At the r2SCAN+rVV10 level, RbHoSeS [R3m] (remark: 4f levels left out) shows an energy above the convex hull of 5 meV atom⁻¹ and a density of 5.34 g cm⁻³.
According to DFT (r2SCAN), monoclinic NiCoSe4 [#14] has a net spin moment of 0.17 Bohr magnetons per atom.
At the DFT (r2SCAN) level, tetragonal Ti2SiAs3 [#115] shows an average partial charge on titanium by Bader partitioning of 1.42 e, an average partial charge on silicon by Bader partitioning of -0.06 e and an average partial charge on arsenic by Bader partitioning of -0.93 e.
According to DFT (r2SCAN), orthorhombic KAuH2 [#62] has an energy separation ΔE to the next valence band of 0.00 eV.
At the r2SCAN+rVV10 level, NH4B3H8 [Cmcm] shows a hole effective mass along the c axis of 1.5 m_e, a m_h* (∥ a) of 2.1 m_e and an effective hole mass parallel to b of 7.3 m_e.
According to r2SCAN+U, tetragonal CoFeCrO4 [#91] has a 3d-projected electron count per Co site in the occupied bands of 7.2, a cobalt 3d band centre (filled states only, valence band top at zero) of -2.95 eV, a 3d-projected electron count per Fe site in the occupied bands of 5.7, an iron 3d band centre (filled states only, valence band top at zero) of -6.31 eV, a 3d-projected electron count per Cr site in the occupied bands of 4.1 and a chromium 3d band centre (filled states only, valence band top at zero) of -2.34 eV.
At the DFT (r2SCAN) level, Ca2Ni7ZnAs3 [I-4m2] shows a ħω_p of 2.90 eV, a √⟨v_F²⟩ of 2.92 ×10⁵ m/s, a ρ_0 × λ of 18.7 ×10⁻¹⁶ Ω m², a smallest intraband plasma frequency of 1.00 eV, a largest intraband plasma frequency of 3.49 eV and a resistivity–mean free path product along the best axis of 13.0 ×10⁻¹⁶ Ω m².
According to r2SCAN+rVV10, tetragonal Ca3BiP [#127] has a hole effective mass in the ab plane of 0.25 m_e and a hole effective mass along the c axis of 0.41 m_e.